Computed values

An O atom (neighbours Ga at 1.89 Å (which has 4 O), Ga at 1.90 Å (4 O), Zn at 1.97 Å (4 O)) in amorphous ternary oxide containing gallium and zinc in a mole ratio of 1 to 2 (melt-quench model no. 5, without defects, 1 eV smearing, energy calibration from the experimental ZnO peak position) was studied in r2SCAN with a full core hole (remark: such values missed their lab check; a learned potential made the glass), where its onset of the O K-edge absorption (where the cross-section reaches 0.25 Mb) equals 532.53 eV, its centroid of the O K-edge absorption (over 528 to 548 eV) equals 538.63 eV, its peak energy of the O K-edge absorption (1st of 3 peaks) equals 535.6 eV, its peak energy of the O K-edge absorption (2nd of 3 peaks) equals 539.4 eV and its peak energy of the O K-edge absorption (3rd of 3 peaks) equals 541.6 eV.
H interstitial near the interface between HfO<sub>2</sub> and Ga-terminated GaAs(001) (5.4 Å into the GaAs from interface 2, the lower cation-terminated (001) face of GaAs against HfO2, bonded to 1 As + 1 Ga at charge +1, bonded to 1 Ga at charge -1, Fermi level at the VBM of GaAs, against H2 molecules) was studied in r²SCAN (remark: one site in one model; not checked against measurements), where its formation energy (charge +1) equals 0.94 eV and its formation energy (charge 0) equals 1.84 eV.
Within LAK on r2SCAN geometries, a Ga atom (bonded to 5 O; 2.63 Å from the defect) at interstitial H (charge +1; as a hydroxyl; nearest metals Ga at 2.3 Å, Zn at 2.3 Å, Ga at 2.6 Å, Ga at 2.7 Å and Ga at 2.8 Å) in amorphous ternary oxide containing gallium and zinc in a mole ratio of 5 to 1 (remark: such values missed their lab check; a learned potential made the glass; includes a lasting rearrangement of the glass) is found to have a quadrupole coupling C_Q of ⁷¹Ga of -25.6 MHz.
F on O's site next to Fe on Ga's site in β-Ga2O3 (C2/m) (charge 0, spin 2, on the O site with 3 Ga at a mean 1.91 Å and the Ga site with 6 O at a mean 2.00 Å, about C1 symmetry, nucleus: Fe with 5 O at 1.98 to 2.19 Å and 1 F at 2.26 Å, part of the defect and with the most spin) was studied in r2SCAN on HSE06 geometries, where its net spin on the atom (in its Voronoi cell) equals 3.655 electrons.
a (100) superlattice of rutile TiO2 and ZrO2 (7 and 1 cation planes in turn, stress-free, space group P2/m, the ideal rutile cell's axes, single domain at 0 K and fixed strain) was studied in DFT-LDA (remark: the same calculation in r2SCAN+rVV10 missed its lab check; the rutile cell can't hold a distortion that may lower it; functionals disagree on whether it's polar; undoped rutile TiO2 comes out much too soft), where its permittivity between fields of ±1 MV/cm (normal to the layers) equals 134, its polarization induced by 1 MV/cm (normal to the layers) equals 11.76 μC/cm² and its energy density stored at 1 MV/cm (normal to the layers) equals 5.80 J/cm³.
A vacant Ti site in rutile (TiO<sub>2</sub>) (net magnetization 1 μB (q = -1), 0 μB (q = -2), metastable geometry for q = -2) was studied in DD-r2SCAN (remark: one charge is never the lowest (negative U); depends on the cell's size), where its mass-weighted displacement ΔQ between the charge states (-1/-2) equals 3.14 amu^½ Å and its largest displacement of an atom between the charge states (-1/-2) equals 0.22 Å.
Within HSE, Sc at a substitutional site in C (#227) (M<sub>tot</sub> = 1 μ_B at q = 0, M<sub>tot</sub> = 0 μ_B at q = -1) is found to have a mass-weighted displacement ΔQ between the charge states (0/-1) of 2.56 amu^½ Å and a largest displacement of an atom between the charge states (0/-1) of 0.34 Å.
Within rev-vdW-DF2, CO occupying one Se site in an unsupported 1T-phase PtSe<sub>2</sub> monolayer is found to have a most stable charge with Fermi level in mid gap of 0.00 e.
the SiH<sub>4</sub>* → SiH<sub>3</sub>* + H* step on Si-terminated NiSi<sub>2</sub>(111) at a CH<sub>2</sub>CHCH<sub>2</sub> precoverage of 5.2 nm⁻² (1.15 nm² surface supercell) was studied in rev-vdW-DF2 (remark: this method missed its lab check on clean surfaces' barriers; the layer has a lower arrangement that the search missed; the surface itself rearranges; the search may have missed a lower arrangement of the layer), where its energy of the transition state relative to the gas-phase reactant equals 1.17 eV.
Within HSE06 on r2SCAN geometries, an O atom (bonded to 2 In, 1 Ga and 1 Zn; 3.22 Å from the defect) at interstitial H (charge +1; as a hydroxyl; nearest metals Ga at 2.4 Å, In at 2.6 Å, Ga at 2.6 Å, In at 2.9 Å and In at 2.9 Å) in amorphous In-Ga-Zn oxide (In:Ga:Zn = 3:1:1) (remark: such values missed their lab check; a learned potential made the glass) is found to have a quadrupole coupling C_Q of ¹⁷O of -2.75 MHz.
Within r²SCAN, AlSb (F-43m) with Te on 3.12% of the Sb sites (5.4×10²⁰ cm⁻³) (periodic array of neutral dopants, at the undoped r2SCAN+rVV10 lattice, no spin-orbit coupling) (remark: not checked against measurements) is found to have an energy of the conduction valley at L relative to the band edge (undoped host) of 0.229 eV, a change on doping in the energy of the conduction valley at L relative to the band edge of 0.004 eV, an energy of the conduction valley at Γ relative to the band edge (undoped host) of 0.626 eV and a change on doping in the energy of the conduction valley at Γ relative to the band edge of -0.024 eV.
Within r²SCAN, a Hf dopant on a Si site paired with a Hf dopant on a Si site in quartz (SiO<sub>2</sub>) (#154) (global-minimum configuration found for each charge state) (remark: the pair may not be bound; not checked against measurements) is found to have a lowest principal value of the elastic dipole (positive if it expands the crystal) (charge 0) of 6.2 eV, a middle principal value of the elastic dipole (positive if it expands the crystal) (charge 0) of 6.3 eV and a highest principal value of the elastic dipole (positive if it expands the crystal) (charge 0) of 15.7 eV.
Within HSE06 on r2SCAN+rVV10 geometries, Ti_Al substitutional defect at the 180° DW on (10-10) in wz-AlN (IDB* zigzag wall, q = +1, 185 Å² of wall per defect, wall kept planar as it moves) (remark: not checked against measurements; uncorrected for its images' field, which can attract the wall) is found to have a barrier for the wall to step through the defect (easier direction) of 5.476 eV, a barrier for the wall to step through the defect (harder direction) of 5.513 eV, a highest overall climb for the wall to pass the defect (easier direction) of 6.017 eV and a highest overall climb for the wall to pass the defect (harder direction) of 6.018 eV.
One NO molecule in a-SiO<sub>2</sub> (1 OH per 6 Si, Si<sub>36</sub>O<sub>75</sub>H<sub>6</sub> supercell) (at one cell's bottleneck, in a ring of 10 Si and 10 O atoms, centred 2.34 Å from the nearest atom of the undisturbed glass, closest contact N to O 2.51 Å) was studied in r2SCAN+rVV10 (remark: the glass is a bond-switching model; the search can miss sites where the gas takes an electron or reacts), where its length of the hop over the barrier equals 3.0 Å, its largest net move of an atom of the glass in the hop over the barrier equals 0.8 Å, its barrier of that single hop from its shallower side (at coarser settings) equals 0.12 eV and its barrier of that single hop from its deeper side (at coarser settings) equals 0.18 eV.
Within r2SCAN+rVV10, the ligand transfer F* + SOCl2 → Cl* + SOFCl, which hands Cl to a top Ga atom (originally bonded to 5 F) on GaF<sub>3</sub>(01-12) (5-fold-coordinated site) (surface unit cell of 2.01 nm²) (remark: not checked against measurements) is found to have an adsorption energy before reaction (negative if bound) of -1.42 eV and a reaction energy (from the separated reactants to the adsorbed products, before desorption) of -0.80 eV.
Within transition-state theory on rev-vdW-DF2 on r2SCAN+rVV10 geometries, one N2 molecule in LaAlO<sub>3</sub> in non-crystalline form (remark: not checked against measurements; a learned potential made the glass; uncertain by an order of magnitude or more; a real film may be far more permeable; in some cells a lower path may be missing, or the gas only turns or shifts at the saddle, or one of the path's saddles is unconfirmed, so the barrier may be too low, or what the saddle joins is unconfirmed, or the barrier is only a lower bound for its path, or the top is approximate, as no saddle converged) is found to have a log10 of the permeability in mol/(m s Pa) (dilute gas, 25 °C, median over 5 cells) of -63.5, a log10 of the permeability in mol/(m s Pa) (dilute gas, 200 °C, median over 5 cells) of -45.6 and a log10 of the permeability in mol/(m s Pa) (dilute gas, 400 °C, median over 5 cells) of -36.5.